First-principles data

According to r2SCAN, a Zn atom (bonded to 4 O; 3.94 Å from the defect) at an O vacancy holding one H (charge -1; as H on metal; the missing O was bonded to 2 In and 1 Ga; nearest metals Ga at 1.7 Å, In at 2.6 Å, Ga at 3.2 Å, Zn at 3.3 Å and In at 3.5 Å) in low-density a-InGaZnO4 (ρ = 4.75 g/cm³) (remark: such values missed their lab check; a learned potential made the glass; it may ionize in a larger cell; metals trap two of the electrons, and in HSE06 such forms are almost never as stable as charge +1) has a quadrupole coupling C_Q of ⁶⁷Zn of 29.1 MHz and a field-gradient asymmetry η of 0.55.